trigonal NiCo2SiGe(11-20) slab (space group P3m1), 5.7 Å film by DFT (PBEsol) -> mean distance to the closest neighbouring atom 2.304 angstrom, film thickness measured between the outermost atomic centers 3.942 angstrom, shortest interatomic distance d_min 2.209 angstrom
rhombohedral HfSiC2(11-20) slab (space group R3m), 6.6 Å film by DFT (r2SCAN) -> mean distance to the closest neighbouring atom 1.913 angstrom, film thickness measured between the outermost atomic centers 5.252 angstrom, shortest interatomic distance d_min 1.811 angstrom
trigonal Cd2HgS2Se(11-20) slab (space group P3m1), 8.6 Å film by DFT (PBE) -> mean distance to the closest neighbouring atom 2.535 angstrom, film thickness measured between the outermost atomic centers 7.092 angstrom, shortest interatomic distance d_min 2.501 angstrom
cubic Cs2TaCl6(111) slab (space group Fm-3m), 18.4 Å film by DFT (PBE) -> mean distance to the closest neighbouring atom 2.711 angstrom, film thickness measured between the outermost atomic centers 15.12 angstrom, shortest interatomic distance d_min 2.416 angstrom